Computed values

HSE06 gives In2AlAs3 (P3m1, no. 156) (lattice parameters set to In2AlSb3 values) a calculated energy band gap of 0.00 eV.